| Crystal | Space group | Theory | Remark | Magnetic moment [μB/atom] |
|---|---|---|---|---|
| Hf4AlN3 | P63/mmc, no. 194 | r2SCAN meta-GGA | - | 0.00 |
| cubic Be3N2 | - | r2SCAN+rVV10 | - | 0.00 |
| Ti5Te4 | I4/m, no. 87 | r2SCAN+rVV10 | - | 0.00 |
| Ir2Ba3O9 | R-3c, no. 167 | r2SCAN meta-GGA | - | 0.00 |
| InGaS3 | P61 | r2SCAN+rVV10 | - | 0.00 |
| BiInO4 | P21/c | r2SCAN meta-GGA | - | 0.00 |
| K2NiF4-type PbBa2O4 | - | r2SCAN meta-GGA | - | 0.00 |
| cubic antiperovskite SnBa3O | - | r2SCAN meta-GGA | - | 0.00 |
| ZrBi2 | I4/mmm | r2SCAN+rVV10 | - | 0.00 |
| PtTh3 | Pnma, no. 62 | r2SCAN meta-GGA | - | 0.00 |
| Cd2Sb2O7 | Fd-3m, no. 227 | r2SCAN meta-GGA | - | 0.00 |
| SrAlO4B | Cccm, no. 66 | r2SCAN meta-GGA | - | 0.00 |
| LaRhIn5 | P4/mmm | r2SCAN meta-GGA | - | 0.00 |
| Ce6NbO12 | R-3 | r2SCAN meta-GGA | the magnetic order is undecided | 0.26 |
| HfNbN | P4/nmm | r2SCAN meta-GGA | - | 0.00 |
| In2Cd3S6 | R3, no. 146 | r2SCAN+rVV10 | - | 0.00 |
| In2GeTe | I-42d, no. 122 | r2SCANh | - | 0.00 |
| LaSiH | Cmcm, no. 63 | HSE06 hybrid DFT | - | 0.00 |
| TaLa4N5 | I4/m, no. 87 | r2SCAN meta-GGA | - | 0.00 |
| Hf3N4 | Pnma, no. 62 | r2SCAN+rVV10 | - | 0.00 |
| PrSbTe | P4/nmm, no. 129 | r2SCAN+rVV10 | 4f moments left out | 0.00 |
| SrZn2Sb2 | P-3m1 | r2SCAN meta-GGA | - | 0.00 |
| Pt3Pr3Sb4 | I-43d, no. 220 | r2SCAN meta-GGA | 4f moments left out | 0.00 |
| CrAlCl6 | C2, no. 5 | r2SCAN+U | the magnetic order is undecided | 0.38 |
| Ca4As2S | I-42d, no. 122 | r2SCAN+rVV10 | - | 0.00 |
| InNi2Ti2 | P42/mnm, no. 136 | r2SCAN meta-GGA | - | 0.00 |
| GaLaGeH | P3m1, no. 156 | r2SCAN+rVV10 | - | 0.00 |
| Ba5OS4 | I4 | rev-vdW-DF2 | - | 0.00 |
| Al4Sc4O11 | P1, no. 1 | r2SCAN meta-GGA | - | 0.00 |
| pyrite-type ZnSe2 | Pa-3, no. 205 | r2SCAN+rVV10 | - | 0.00 |
| Cu3PdLa4 | Pmm2, no. 25 | DFT (PBEsol) | - | 0.00 |
| BiAgO2 | P21/m, no. 11 | r2SCAN+rVV10 | - | 0.00 |